Relaxed structures from a DFT study of the reaction NMe2* → NMe* + CH3* (ligand's decomposition on a metal; following HNMe2 → NMe2* + H) on bare Cu(111)

They can include metastable forms and reference structures, such as a clean host or a free molecule. Learned potentials proposed many of the starting structures, and made any amorphous part.

A slab (C2Cu64H6N), relaxed in r2SCAN+rVV10 with the first 32 atoms held:
73
Lattice="10.07 0 0 -5.035 8.7209 0 0 0 22.5" pbc="T T F"
Cu 0 1.454 6
Cu 2.518 1.454 6
Cu 5.035 1.454 6
Cu 7.553 1.454 6
Cu -1.259 3.634 6
Cu 1.259 3.634 6
Cu 3.776 3.634 6
Cu 6.294 3.634 6
Cu -2.517 5.814 6
Cu 0 5.814 6
Cu 2.517 5.814 6
Cu 5.035 5.814 6
Cu -3.776 7.994 6
Cu -1.259 7.994 6
Cu 1.259 7.994 6
Cu 3.776 7.994 6
Cu 1.259 0.727 8.056
Cu 3.776 0.727 8.056
Cu 6.294 0.727 8.056
Cu 8.811 0.727 8.056
Cu 0 2.907 8.056
Cu 2.517 2.907 8.056
Cu 5.035 2.907 8.056
Cu 7.552 2.907 8.056
Cu -1.259 5.087 8.056
Cu 1.259 5.087 8.056
Cu 3.776 5.087 8.056
Cu 6.294 5.087 8.056
Cu -2.518 7.267 8.056
Cu 0 7.267 8.056
Cu 2.518 7.267 8.056
Cu 5.035 7.267 8.056
Cu -0.005 0.025 10.124
Cu 5.034 0.001 10.087
Cu 1.25 2.185 10.103
Cu 3.776 2.187 10.089
Cu 6.287 2.205 10.116
Cu 8.804 2.186 10.094
Cu -2.51 4.356 10.136
Cu -0.009 4.364 10.094
Cu 2.494 4.352 10.123
Cu 5.039 4.37 10.101
Cu -1.284 6.534 10.116
Cu 1.259 6.546 10.078
Cu 3.792 6.531 10.114
Cu 6.288 6.532 10.101
Cu -2.524 8.718 10.089
Cu 2.512 8.718 10.078
Cu 2.539 1.441 12.108
Cu 5.023 1.437 12.128
Cu 7.523 1.418 12.094
Cu 3.746 3.619 12.115
Cu 2.498 5.826 12.12
Cu 0.016 5.857 12.094
Cu -3.778 8.028 12.115
Cu -1.251 8.012 12.128
Cu 1.255 7.996 12.133
Cu 3.756 8.005 12.12
Cu -0.009 1.461 12.203
Cu -1.228 3.616 12.171
Cu 1.248 3.638 12.202
Cu 6.286 3.561 12.219
Cu 4.976 5.848 12.215
Cu -2.459 5.856 12.22
N 6.3 5.083 13.348
C -0.062 2.942 13.867
H -0.064 1.929 14.297
H -0.941 3.449 14.294
H 0.814 3.45 14.297
C 6.267 5.102 14.802
H 5.367 4.607 15.181
H 7.135 4.584 15.225
H 6.275 6.128 15.182

A slab (C2Cu64H6N), relaxed in r2SCAN+rVV10 with the first 32 atoms held:
73
Lattice="10.07 0 0 -5.035 8.7209 0 0 0 22.5" pbc="T T F"
Cu 0 1.454 6
Cu 2.518 1.454 6
Cu 5.035 1.454 6
Cu 7.553 1.454 6
Cu -1.259 3.634 6
Cu 1.259 3.634 6
Cu 3.776 3.634 6
Cu 6.294 3.634 6
Cu -2.517 5.814 6
Cu 0 5.814 6
Cu 2.517 5.814 6
Cu 5.035 5.814 6
Cu -3.776 7.994 6
Cu -1.259 7.994 6
Cu 1.259 7.994 6
Cu 3.776 7.994 6
Cu 1.259 0.727 8.056
Cu 3.776 0.727 8.056
Cu 6.294 0.727 8.056
Cu 8.811 0.727 8.056
Cu 0 2.907 8.056
Cu 2.517 2.907 8.056
Cu 5.035 2.907 8.056
Cu 7.552 2.907 8.056
Cu -1.259 5.087 8.056
Cu 1.259 5.087 8.056
Cu 3.776 5.087 8.056
Cu 6.294 5.087 8.056
Cu -2.518 7.267 8.056
Cu 0 7.267 8.056
Cu 2.518 7.267 8.056
Cu 5.035 7.267 8.056
Cu 2.514 0.004 10.086
Cu -1.262 2.184 10.089
Cu 1.258 2.18 10.088
Cu 3.771 2.181 10.086
Cu 6.286 2.202 10.118
Cu -0.005 4.361 10.089
Cu 2.515 4.39 10.123
Cu 5.035 4.364 10.099
Cu 7.539 4.368 10.112
Cu -1.281 6.536 10.118
Cu 1.256 6.548 10.089
Cu 3.783 6.537 10.122
Cu 6.291 6.539 10.099
Cu 0.022 8.708 10.112
Cu 2.509 8.72 10.089
Cu 5.008 8.708 10.123
Cu 5.023 1.44 12.119
Cu -0.003 1.46 12.13
Cu 2.514 1.456 12.132
Cu 7.555 1.471 12.096
Cu -1.235 3.62 12.122
Cu 1.252 3.633 12.13
Cu 3.746 3.614 12.112
Cu -0.013 5.803 12.096
Cu -3.774 8.03 12.112
Cu -1.253 8.012 12.119
Cu 6.285 3.567 12.231
Cu 2.494 5.829 12.192
Cu 5 5.834 12.164
Cu -2.464 5.855 12.23
Cu 1.259 7.994 12.198
Cu 3.751 8.007 12.192
N 6.278 5.097 13.352
C 2.523 7.265 13.863
H 2.527 6.249 14.287
H 1.649 7.769 14.303
H 3.405 7.77 14.287
C 6.23 5.124 14.805
H 5.327 4.631 15.179
H 7.095 4.608 15.235
H 6.234 6.153 15.179

A slab (C2Cu64H6N), relaxed in r2SCAN+rVV10 with the first 32 atoms held:
73
Lattice="10.07 0 0 -5.035 8.7209 0 0 0 22.5" pbc="T T F"
Cu 0 1.454 6
Cu 2.518 1.454 6
Cu 5.035 1.454 6
Cu 7.553 1.454 6
Cu -1.259 3.634 6
Cu 1.259 3.634 6
Cu 3.776 3.634 6
Cu 6.294 3.634 6
Cu -2.517 5.814 6
Cu 0 5.814 6
Cu 2.517 5.814 6
Cu 5.035 5.814 6
Cu -3.776 7.994 6
Cu -1.259 7.994 6
Cu 1.259 7.994 6
Cu 3.776 7.994 6
Cu 1.259 0.727 8.056
Cu 3.776 0.727 8.056
Cu 6.294 0.727 8.056
Cu 8.811 0.727 8.056
Cu 0 2.907 8.056
Cu 2.517 2.907 8.056
Cu 5.035 2.907 8.056
Cu 7.552 2.907 8.056
Cu -1.259 5.087 8.056
Cu 1.259 5.087 8.056
Cu 3.776 5.087 8.056
Cu 6.294 5.087 8.056
Cu -2.518 7.267 8.056
Cu 0 7.267 8.056
Cu 2.518 7.267 8.056
Cu 5.035 7.267 8.056
Cu 5.025 0.015 10.109
Cu 7.551 0.016 10.109
Cu 1.253 2.186 10.089
Cu 3.787 2.176 10.106
Cu 6.289 2.19 10.09
Cu 8.792 2.175 10.104
Cu -0.002 4.364 10.089
Cu 2.509 4.363 10.089
Cu 5.04 4.371 10.127
Cu 7.538 4.37 10.126
Cu -1.275 6.533 10.107
Cu 1.255 6.548 10.08
Cu 3.782 6.532 10.108
Cu 6.288 6.542 10.096
Cu -5.025 8.715 10.113
Cu -2.538 8.715 10.113
Cu -0.004 1.467 12.118
Cu 2.509 1.468 12.12
Cu -1.218 3.643 12.107
Cu 1.253 3.635 12.138
Cu 3.724 3.645 12.106
Cu 0.01 5.813 12.126
Cu 2.493 5.813 12.125
Cu -1.235 8.015 12.121
Cu 1.254 7.964 12.115
Cu 3.738 8.016 12.121
Cu 5.036 1.467 12.199
Cu 7.538 1.467 12.198
Cu 6.288 3.592 12.177
Cu -2.462 5.787 12.228
Cu 4.969 5.794 12.229
Cu -3.785 8.044 12.232
N 6.293 6.521 13.378
C 6.284 2.239 13.87
H 5.404 1.736 14.296
H 7.162 1.734 14.298
H 6.284 3.255 14.295
C -3.775 6.551 14.832
H 6.303 5.539 15.249
H -2.892 7.075 15.213
H 5.407 7.063 15.216

A slab (C2Cu64H6N), relaxed in r2SCAN+rVV10 with the first 32 atoms held:
73
Lattice="10.07 0 0 -5.035 8.7209 0 0 0 22.5" pbc="T T F"
Cu 0 1.454 6
Cu 2.518 1.454 6
Cu 5.035 1.454 6
Cu 7.552 1.454 6
Cu -1.259 3.634 6
Cu 1.259 3.634 6
Cu 3.776 3.634 6
Cu 6.294 3.634 6
Cu -2.518 5.814 6
Cu 0 5.814 6
Cu 2.518 5.814 6
Cu 5.035 5.814 6
Cu -3.776 7.994 6
Cu -1.259 7.994 6
Cu 1.259 7.994 6
Cu 3.776 7.994 6
Cu 1.259 0.727 8.056
Cu 3.776 0.727 8.056
Cu 6.294 0.727 8.056
Cu 8.811 0.727 8.056
Cu 0 2.907 8.056
Cu 2.518 2.907 8.056
Cu 5.035 2.907 8.056
Cu 7.552 2.907 8.056
Cu -1.259 5.087 8.056
Cu 1.259 5.087 8.056
Cu 3.776 5.087 8.056
Cu 6.294 5.087 8.056
Cu -2.518 7.267 8.056
Cu 0 7.267 8.056
Cu 2.518 7.267 8.056
Cu 5.035 7.267 8.056
Cu 5.034 0.002 10.08
Cu -1.267 2.198 10.106
Cu 1.253 2.196 10.109
Cu 3.777 2.182 10.09
Cu 6.288 2.2 10.118
Cu -2.516 4.361 10.122
Cu -0.008 4.363 10.089
Cu 2.502 4.358 10.107
Cu 5.042 4.367 10.098
Cu -1.266 6.527 10.133
Cu 1.24 6.538 10.098
Cu 3.791 6.533 10.109
Cu 6.291 6.534 10.096
Cu -2.52 8.719 10.084
Cu 2.51 8.719 10.074
Cu 5.03 8.72 10.08
Cu -0.008 1.421 12.108
Cu 5.025 1.437 12.122
Cu 7.549 1.431 12.115
Cu 2.515 1.456 12.122
Cu 3.747 3.618 12.105
Cu 2.522 5.84 12.101
Cu -3.781 8.032 12.108
Cu -1.248 8.018 12.113
Cu 1.251 7.998 12.119
Cu 3.756 8.009 12.118
Cu -1.224 3.621 12.177
Cu 1.243 3.645 12.194
Cu 6.291 3.559 12.215
Cu 0.014 5.804 12.185
Cu -2.495 5.879 12.189
Cu 4.974 5.85 12.213
N 6.301 5.081 13.341
C -0.017 4.345 13.859
H -0.909 3.838 14.262
H 0.844 3.837 14.316
H -0.032 5.362 14.282
C 6.288 5.112 14.794
H 5.431 4.561 15.192
H 7.195 4.659 15.21
H 6.233 6.14 15.165
